Ti3FeRh2 (space group P4/mmm, no. 123), (110) surface plane, slab thickness = 4.1 Å by PBEsol (remark: doubtful) -> DOS within ~0.2 eV of E_F 0.821 states/eV per atom
In3Bi3S8 (space group R-3m), Pb substituting for In (6-fold site), 1 in 6 by WC (remark: doubtful: it includes the strain energy of another functional's geometry) -> substitution energy -0.12 eV
FeRhCu2 (space group I-4m2), (100) surface, 3.7 Å film by HSEsol -> calculated band gap E_g 0.00 eV
Ti4Ta2C5 (space group C2/m, no. 12), (110) surface plane, slab thickness = 8.8 Å by r2SCAN -> calculated band gap E_g 0.00 eV
InGa2AsSb2 (space group Cm, no. 8), (010) surface plane, slab thickness = 4.3 Å by HSE06 -> calculated direct band gap 1.988 eV
LaBrI2 (space group Cmcm, no. 63) by MACE-MPA-0+D3(BJ) (machine-learned potential) -> compression modulus 15 GPa
Hf3RhS6 (space group R-3), (11-20) surface, 6.1 Å film by HSE06 -> DOS within ~0.2 eV of E_F 0.280 states/eV per atom
Cs3Cl2Br (space group P-3m1, no. 164), (11-20) surface plane, slab thickness = 12.4 Å by PBEsol+D3(BJ) -> EA 0.73 eV
Ga2AlN2As (space group Pm, no. 6), neutral V_N center (site 4 of 4), 24-atom host supercell, chemical potentials taken from the elemental phases by PBEsol -> E_f 2.63 eV
ScInN2 (space group P-4m2), neutral Sc vacancy, 32-atom cell, from the pure elements by r2SCAN -> E_f 10.16 eV
Mo2O3 (molybdenum(III) oxide) (space group R-3c, no. 167) by PBEsol -> DOS within ~0.2 eV of E_F 0.154 states/eV per atom
GeSiCSn (space group Pmm2, no. 25), (010) surface plane, slab thickness = 9.4 Å by r²SCAN+D3(BJ) -> calculated band gap E_g 0.00 eV